First-principles data

With PBEsol, we obtain for Sb_Ga^{0} (site 2 of 3) in ordered GaAs0.8Sb0.2 (I-4m2, #119) (30 atoms per supercell) a calculated energy gap between occupied and unoccupied states of 0.000 eV.